Within DD-PBE0, interstitial H in amorphous In-Ge oxide (In:Ge = 5:1) (155-atom sample no. 3, Fermi level at the conduction band minimum, against ½H2) (remark: a learned potential made the glass; not checked against measurements) is found to have a defect formation energy at the lowest-energy site, q = +1 of -0.90 eV, an E_form at the most stable site (q = -1, hydride only for q = -1) of 0.66 eV and a formation energy E_f at the most favorable site for OH with two neighboring trapped electrons at charge -1 of -0.16 eV. Within DD-PBE0 on HSE06 geometries, the Al_B–N_B complex in h-BN in #194 (at the measured lattice, charge +1, spin 1/2, about C1 symmetry, nucleus: N with 1 N at 1.38 Å and 2 B at 1.46 to 1.48 Å, 1.38 Å from the atom with the most spin) is found to have a ¹⁴N isotropic hyperfine coupling constant of 2.19 MHz, a ¹⁴N anisotropic hyperfine constant b (A∥ = a + 2b) of 6.03 MHz, a ¹⁴N quadrupole coupling constant e²qQ/h of 5.24 MHz and an atomic spin population (Voronoi partitioning) of 0.096 electrons. Within r2SCAN+rVV10, the reaction O2 → O* + O* (dissociative adsorption) on Cu(111) clean surface (0.88 nm² cell) is found to have a transition-state interatomic distance of the O–O bond broken in the reaction of 1.68 angstrom and a lower bound on the size of the imaginary frequency along the reaction coordinate at the TS of 432 1/cm. Within HISS, N substituting for O near the a-SiO2/a-InGaZnO4 interface (3.0 Å into the amorphous InGaZnO4 from interface 1, at a site bonded to 1 Ga + 1 In + 2 Zn) (remark: one site in one model; a metastable level in HSE06; the glass itself may hold the carrier; includes a wider rearrangement of the stack; not converged with the cell's size; an unsure charge correction; its depth differs with its charge; the same calculation in HSE06 missed its lab check) is found to have a +4/+3 CTL referenced to the VBM of amorphous InGaZnO4 of 3.29 eV and a +3/+2 CTL referenced to the VBM of amorphous InGaZnO4 of 3.05 eV. The reaction Al-O + HCl → Al-Cl + H-O of one molecule with one Al-O bond in Al3O3N glass (at one 1.95 Å bond picked for a low transition state, with the attacked Al bonded to 4 O and 1 N, and the leaving O to 3 Al at angles of 109° and 138° to the bond) was studied in PBE0-D3(BJ) on r2SCAN+rVV10 geometries (remark: the same calculation in r2SCAN+rVV10 missed its lab check on reaction energies; a learned potential made the glass; other bonds change too; the search is unsure in glasses with a metal; the molecule falls apart with no barrier), where its energy change on reaction, starting from the free gas and the gas-free glass (negative when favoured) equals 0.43 eV. CdTe (F-43m) with I replacing 3.12% of the Te atoms (4.5×10²⁰ cm⁻³) (periodic array of neutral dopants, at the undoped r2SCAN+rVV10 lattice, no spin-orbit coupling) was studied in LAK on r2SCAN geometries (remark: not checked against measurements), where its height of the Fermi level above the conduction band bottom for rigid-band doping of the pure crystal to the same free-electron density equals 0.967 eV and its Fermi-level DOS of the undoped crystal in the rigid-band approximation (RBA) at the same electron density n equals 2e+21 per eV per cm³. A Ti atom (bonded to 1 H at 1.95 Å, 3 N at 2.03 to 2.10 Å and 1 O at 2.21 Å; bonded to the added H; in the electrode's outer plane) at interstitial H (0.9 Å outside the electrode's outer plane) in a stack of TiN(111)/m-HfO2(001)/TiN(111) stack was studied in r2SCAN ΔSCF (remark: atoms' shifts narrowly missed their lab check; one small model of the interface), where its Ti 2p3/2 XPS peak position in binding energy (EF = 0, calibrated to one measured peak) equals 454.68 eV and its Ti 2p BE shift vs. the mean BE inside the defect-free electrode equals -0.53 eV. An O atom (bonded to 2 In and 2 Zn; 2.99 Å from the defect) at an O vacancy holding one H (charge -1; as H on metal; the missing O was bonded to 1 In and 3 Zn; nearest metals Zn at 2.2 Å, Zn at 2.2 Å, Zn at 2.2 Å, In at 2.3 Å and Zn at 2.7 Å) in amorphous indium-zinc oxide (1:1 In:Zn) was studied in r²SCAN (remark: not checked against measurements; a learned potential made the glass; it may ionize in a larger cell; metals trap two of the electrons, and in HSE06 such forms are almost never as stable as charge +1; without the cell's charged background, about 0.2 eV higher per unit of positive charge; with the core hole its sign may differ), where its initial-state oxygen 1s core-electron binding energy minus its mean value in the film without defects equals 0.10 eV and its O 1s BE shift (initial state only, same atom, defective minus pristine) equals 0.31 eV. An O atom (bonded to 2 Si at 1.65 to 1.66 Å with an angle of 142°; 3.0 Å from the defect's centre; 0.1 Å into the Si from the Si/SiO2 interface at the channel's upper face) at interstitial H (charge 0; spin moment 1 μB; 1.3 Å into the amorphous SiO2 from the Si/SiO2 interface at the channel's upper face) in a stack of ZrO2 on SiO2/Si(001) was studied in r2SCAN ΔSCF on HSE06 geometries (remark: atoms' shifts narrowly missed their lab check; one small model of the interface; the mean of any spin-split line), where its O 1s core-level shift relative to the same atom in the defect-free structure equals -0.03 eV. the dissociation of adsorbed H2O2 into 2 adsorbed OH on Mo(110) with 2.7 preadsorbed CH2CHCH2 per nm² (1.12 nm² cell) was studied in r2SCAN+rVV10//rev-vdW-DF2 (remark: the same calculation in rev-vdW-DF2 missed its lab check on clean surfaces' barriers; no saddle, as the path falls straight to the products; a reactant or product has no intact minimum), where its peak energy of the proposed pathway relative to the adsorbed products at infinite separation equals 5.59 eV and its E_max of the proposed path vs. gas-phase reactant equals -0.76 eV. The F_O–N_O complex in magnesium oxide MgO in #225 (charge +1, spin 1/2, about C2 symmetry, nucleus: O with 6 Mg at 2.08 to 2.14 Å, 2.96 Å from the atom with the most spin, mean of 2 alike) was studied in r2SCAN on HSE06 geometries (remark: in a test radical the isotropic part was over 25% off the all-electron value), where its ¹⁷O isotropic hyperfine coupling constant equals -0.80 MHz and its A_dip(¹⁷O) (A∥ = A_iso + 2A_dip) equals -1.83 MHz. Within HISS, interstitial Si near the interface of HfO2/SiO2 on Si(001) (2.6 Å into the amorphous SiO2 from interface 1, the upper (001) face of Si against SiO2, bonded to 2 O at charge +2, bonded to 1 O + 2 Si at charge -2, Fermi level at the VBM of Si, against Si) (remark: one site in one model; includes a wider rearrangement of the stack; the defect moves or rebonds away from this site; not converged with the cell's size; not checked against measurements) is found to have a formation energy for a defect charge of -2 of 5.27 eV. Palladium diffusing by the vacancy mechanism in titanium silicide TiSi in #62 (on Ti's site, paired with a vacancy of Ti, axes b < c < a) was studied in r²SCAN, where its Bader charge of Pd in the lowest-energy configuration equals -0.53 e, its magnetic moment of the palladium atom in the minimum-energy configuration equals 0 Bohr magnetons, its defect relaxation volume in the ground state equals -2.0 Å^3, its shortest Pd-Si distance in the lowest-energy state equals 2.47 angstrom and its shortest Pd-Ti distance in the lowest-energy state equals 3.18 angstrom. Within GGA-PBEsol, randomly placed Mo atoms on Ru sites in Ru in #194 (6.2 per 100 lattice sites) is found to have a N(EF) of 0.77 states/(eV atom). La-doped β-Ga2O3 (C2/m, 1.67% of Ga sites substituted, 6.3×10²⁰ cm⁻³) (periodic array of neutral dopants, site beside 6 O, at the undoped r2SCAN lattice, no spin-orbit coupling) was studied in TASK on r2SCAN geometries (remark: not checked against measurements), where its calculated VBM-referenced mean energy of the in-gap impurity band (IB) equals 0.11 eV, its calculated minimum energy E_min of the impurity-derived gap states (vs. VBM) equals 0.10 eV, its calculated upper edge of the in-gap impurity band relative to the VBM equals 0.14 eV, its filling fraction of the dopant-induced band in the gap equals 100 %, its degree of localisation on La of the impurity band in the gap equals 6 % and its fraction of the in-gap impurity band localized on the nearest neighbors of La equals 49 %. Within LDA, a parallel bilayer of WSi2N4 midway between AbBcBbA BcCaCcB and AbBcBbA CaAbAaC stacking (at -2% biaxial strain, sites lettered from the bottom, anions in capitals) (remark: not checked against measurements) is found to have an energy relative to AbBcBbA BcCaCcB stacking of 8.09 meV per unit cell and an interlayer distance between facing atomic planes of 3.107 angstrom. The Sc_Si–Si_C complex in 4H-SiC (in its lowest form at each charge) was studied in r²SCAN (remark: not checked against measurements), where its Ω_rel at q = 0 equals 23.2 Å^3, its slope of the defect formation energy versus biaxial strain in the (001) plane (tensile positive) for charge state 0 equals -833 meV/% and its slope of defect formation energy vs. axial tensile strain, uniaxial stress in the [100] direction, q = 0 equals -333 meV/%. An O atom (bonded to 1 In, 1 Ga and 1 Zn; 3.05 Å from the defect) at an O vacancy holding one H (charge -1; as H on metal; the missing O was bonded to 1 In, 2 Ga and 1 Zn; nearest metals Ga at 1.6 Å, Ga at 1.8 Å, Zn at 2.5 Å, In at 2.8 Å and Ga at 3.3 Å) in amorphous indium gallium zinc oxide with an atomic ratio of In:Ga:Zn = 2:3:1 was studied in r²SCAN (remark: not checked against measurements; a learned potential made the glass; metals trap two of the electrons, and in HSE06 such forms are almost never as stable as charge +1; without the cell's charged background, about 0.2 eV higher per unit of positive charge; with the core hole its sign may differ), where its initial-state oxygen 1s core-electron binding energy minus its mean value in the film without defects equals -0.32 eV and its O 1s BE shift (initial state only, same atom, defective minus pristine) equals -0.26 eV. Within HSE, hydrogen interstitial defect in amorphous In-Hf-Zn oxide of metal composition In:Hf:Zn = 3:1:2 (145-atom sample no. 4, Fermi level at the conduction band minimum, against ½H2) (remark: a learned potential made the glass; not checked against measurements; includes a lasting rearrangement of the glass) is found to have a formation energy E_f at the most favorable site for OH with two neighboring trapped electrons at charge -1 of -0.03 eV. Within r²SCAN, a Ga atom (bonded to 4 O; 3.76 Å from the defect) at an O vacancy with one H 3.0 Å away (charge +1; as H on metal; the missing O was bonded to 2 In and 2 Ga; the metals nearest to the vacant site are In at 2.2 Å, Ga at 2.4 Å, Ga at 2.4 Å, In at 2.8 Å and Ga at 3.4 Å) in amorphous indium-gallium oxide (1:1 In:Ga) (remark: such values missed their lab check; a learned potential made the glass; the sign means little, as η is near 1) is found to have a nuclear quadrupole coupling constant C_Q of ⁷¹Ga of 26.7 MHz and an EFG tensor asymmetry of 0.91. Within PBEsol ΔSCF on r2SCAN geometries, the C_O–Li_i complex in α-quartz SiO2 in #154 (charge -1, atom: O with 1 Si at 1.55 Å and 1 Li at 1.76 Å, 1.8 Å from the defect) (remark: such values missed their lab check) is found to have an O 1s XPS chemical shift relative to the defect-free host of -3.82 eV. The Si_Al–Si_Al complex in theta-Al2O3 in #12 (charge -2, Cs symmetry) was studied in HSE06 at r2SCAN's lattice, where its ⟨d(Si–O)⟩ (3 neighbors, defect Si with the smaller minimum Si–O distance) equals 1.658 angstrom and its average Si–O bond length (3 bonds) for the defect Si atom farther from its nearest O equals 1.749 angstrom. Randomly placed Cu atoms on Ni sites in intermetallic NiAl in #221 (6.1 per 100 lattice sites, or 12% of the Ni sites) was studied in GGA-PBEsol, where its typical nearest-neighbor distance d(Cu–Cu) equals 3.65 angstrom, its typical dNN(Cu→Ni) equals 2.84 angstrom, its typical dNN(Cu→Al) equals 2.50 angstrom, its typical nearest-neighbor distance d(Ni–Ni) equals 2.85 angstrom, its typical dNN(Ni→Al) equals 2.47 angstrom and its typical nearest-neighbor distance d(Al–Al) equals 2.83 angstrom. the reaction Rh(CH2CHCHCH2)(Cp)* → Rh(CH2CHCCH2)(Cp)* + H* on Rh(211) precovered with 7.9 O per nm² (1.78 nm² cell) was studied in optB88-vdW//rev-vdW-DF2 (remark: the same calculation in rev-vdW-DF2 missed its lab check on clean surfaces' barriers; the surface itself rearranges; the layer rearranges into a higher form than its reference, and a lower one may exist), where its activation energy (Ea) relative to the adsorbed reactant state equals 1.04 eV, its transition-state energy relative to the gas-phase reactant equals -0.99 eV and its ETS(covered) − ETS(clean), both relative to the gas phase equals 1.67 eV.